Q: What does HSE06 hybrid DFT give for Bi2ThSe5 (P-3m1)?
A: The calculated smallest direct band-gap energy E_g,dir is 1.24 eV.

Q: What does DFT (PBE) give for Ta4WGe3B (Cmcm)?
A: The net magnetic moment μ is 0.00 μB/atom.

Task: estimate the r2SCAN meta-GGA result for Na2MnCl4 (Pbam).
Answer: theoretical density 2.56 g cm⁻³, energy above the lowest-energy combination of other phases 4 meV/atom and E_coh per atom 3.40 eV atom⁻¹
In the lab, it shows a density of 2.54 g/cm³ (Sr2PbO4 type, single crystal, X-ray density).

Q: What does r2SCAN meta-GGA give for Ca2AgBi (Fm-3m)?
A: The net magnetic moment μ is 0.00 μB/atom.

Q: What does r2SCAN meta-GGA give for sodium orthovanadate (Pmn21)?
A: The theoretical specific capacity for lithium insertion is 140 mAh/g, the V_avg for Li intercalation is 0.45 V and the largest strain induced by full lithium uptake is 21.2 %.

Task: estimate the DFT (PBE) result for Ca3BiI3 (Pm-3m).
Answer: atomic volume 38.2 Å3/atom

Q: What does HSE06 hybrid DFT give for Cs2HgF2 (P4/nmm)?
A: The calculated smallest direct band-gap energy E_g,dir is 2.41 eV.

Task: estimate the HSE06 hybrid DFT result for Cs2NaAlF6 (P-6m2).
Answer: calculated bandgap energy 7.32 eV